Computed values

Ir2CoAl3 (C2/m), +1.2% uniaxial strain along [010]; r2SCAN; magnetic moment 0.10 μB per atom
Cd2MnVO6 (Cmcm); PBE+U; magnetic moment 0.00 μB per atom